Computed values

r2SCAN+rVV10 predicts that a surface Hf atom (bonded to 4 O and 2 F, and to F of the adsorbate; 1.1 Å below the adsorbate-free surface's top heavy atom) beside intact adsorbed hexafluoroacetylacetone (enol) on fluorinated monoclinic HfO2(001), with 7.6 bridging F per nm² (coverage 0.95 per nm²) (remark: one of several forms of this termination; the surface is metastable, as it has a lower form; at best metastable, as a reacted form is lower) has a Hf-O bond length (min) of 2.02 Å, a max. Hf-O bond distance of 2.18 Å, a Hf-F bond length (min) of 2.05 Å, a max. Hf-F bond distance of 2.07 Å and a Hf(surface)-F(adsorbate) bond distance of 2.41 Å.